Q: What does r²SCAN give for Cu occupying an Al site at the coincidence-site-lattice Σ9 (221)[1-10] symmetric tilt boundary in CsCl-type RuAl (area per solute atom of 0.80 nm²) (remark: not checked against measurements)?
A: The E_seg,min (from a substitutional site in bulk RuAl, negative if bound) is -0.37 eV.